Calculated properties

With DFT-r2SCAN, we obtain for Zr4NbNi4P4 (I4/m) a rigidity modulus of 101 GPa and a Young's modulus of 258 GPa.